r²SCAN with spin-orbit coupling predicts that cadmium gallium selenide (R3, no. 146) has a split-off energy Δ0 at the VBM in r²SCAN of 0.336 eV, a spin splitting at the top of the valence band with the r2SCAN meta-GGA of 0.000 meV, a r2SCAN k-linear spin-splitting coefficient at the VBM of 0.04 eV Å, a relative weight of the Rashba component in the r2SCAN valence-band-edge spin texture of 0.00 % and a r²SCAN spin-splitting energy ΔE at the CBM of 0.000 meV.
r²SCAN with spin-orbit coupling gives CuAu-type In0.5Ga0.5As a split-off energy Δ0 at the VBM in r²SCAN of 0.338 eV, a spin splitting at the top of the valence band with the r2SCAN meta-GGA of 0.000 meV, a r2SCAN k-linear spin-splitting coefficient at the VBM of 0.05 eV Å, a relative weight of the Rashba component in the r2SCAN valence-band-edge spin texture of 0.00 % and a r²SCAN spin-splitting energy ΔE at the CBM of 0.000 meV.
r²SCAN with spin-orbit coupling gives In2GaAlP4 (Pc, no. 7) a split-off energy Δ0 at the VBM in r²SCAN of 0.082 eV, a spin splitting at the top of the valence band with the r2SCAN meta-GGA of 0.000 meV, a r2SCAN k-linear spin-splitting coefficient at the VBM of 0.00 eV Å, a relative weight of the Rashba component in the r2SCAN valence-band-edge spin texture of 0.00 % and a r²SCAN spin-splitting energy ΔE at the CBM of 0.000 meV.